Formula  System  Functional  Remark  Lowest segregation energy E_seg,min with respect to the most stable solute site in bulk W (negative if bound) [eV]
C-doped Σ5 (310)[001] symmetric tilt grain boundary in bcc W  solute coverage of 1.26 nm⁻²  RPBE  the same calculation in r2SCAN missed its lab check  -2.59